{"formula": "tetragonal InGaAl2Sb4", "sg": "P-42m, #111", "case": "Ge_In, 1 of 6 replaced", "xc": "r2SCAN+SOC", "mean density of states in a window of roughly ±0.4 eV centred on EF [states/eV per atom]": 0.395}
{"formula": "tetragonal Ba2ZrTiO6", "sg": "P4mm, #99", "case": "neutral Va_Ba, 30 atoms per supercell, pure elements as reference", "xc": "GGA-PBEsol", "remark": "doubtful: it relaxed to a cell whose proportions differ from the given one's by over 8%", "ΔEf [eV]": 9.02}
{"formula": "Cd4SSe2Te", "sg": "Pma2", "case": "Bi substituting for Cd (next to 1 S, 1 Se and 2 Te), 1 in 16", "xc": "r²SCAN", "substitution energy E_sub [eV]": 2.24}
{"formula": "Ag5Al7", "sg": "Cmmm", "xc": "MS1", "mean density of states in a window of roughly ±0.4 eV centred on EF [states/eV per atom]": 0.303}
{"formula": "monoclinic Zn2Ge2Sb3P", "sg": "C2, #5", "xc": "r²SCAN", "remark": "doubtful", "electron effective mass [m₀]": 0.17}
{"formula": "hexagonal Ti10Ga3As3", "sg": "P-62m, #189", "xc": "r2SCAN+SOC", "mean density of states in a window of roughly ±0.4 eV centred on EF [states/eV per atom]": 0.688}
{"formula": "ScBiO3", "sg": "P21/c", "xc": "HSEsol+SOC", "calculated energy gap [eV]": 3.67}
{"formula": "K2Cu2GeS4", "sg": "P2/c", "case": "Si substituting for Ge, 1 in 4", "xc": "GGA-PBEsol", "substitution energy E_sub [eV]": -1.00}
{"formula": "tetragonal VCoPtPd", "sg": "I-4m2, #119", "xc": "PBEsol+SOC", "remark": "doubtful", "mean density of states in a window of roughly ±0.2 eV centred on EF [states/eV per atom]": 1.004, "largest single-site spin moment (m_max) [μ_B]": 1.027, "largest magnitude of the atomic orbital moment μL [μ_B]": 0.041}
{"formula": "orthorhombic YPtSi", "sg": "Pnma, #62", "case": "neutral Va_Pt, 24 atoms per supercell, pure elements as reference", "xc": "GGA-PBEsol", "ΔEf [eV]": 3.25}
{"formula": "orthorhombic Sc5Ga2Sn", "sg": "Fmmm, #69", "case": "neutral Sc_Ga, 32 atoms per supercell, pure elements as reference", "xc": "DFT-LDA", "remark": "doubtful: it includes the strain energy of another functional's geometry", "ΔEf [eV]": 2.53}
{"formula": "monoclinic AgAuSn8", "sg": "P2/c, #13", "xc": "MS2", "mean density of states in a window of roughly ±0.4 eV centred on EF [states/eV per atom]": 0.435}